Simulation summary

amorphous InGaZnO₄ cooled from the melt at 3 K/ps, O atom (bonded to 1 Ga and 2 Zn; 3.66 Å from the defect) at an O vacancy (charge +2; the missing O was bonded to 1 In, 1 Ga and 2 Zn; nearest metals Ga at 1.9 Å, In at 2.1 Å, Zn at 2.5 Å, Zn at 2.5 Å and In at 3.7 Å) | DFT (r2SCAN) (remark: not checked against measurements; a learned potential made the glass; without the cell's charged background, about 0.2 eV higher per unit of positive charge; with the core hole its sign may differ) | O 1s XPS binding energy shift (initial-state approximation) referenced to the mean of all O sites in the defect-free film: -0.18 eV | initial-state O 1s core-level binding energy shift relative to the same atom in the defect-free structure: -0.32 eV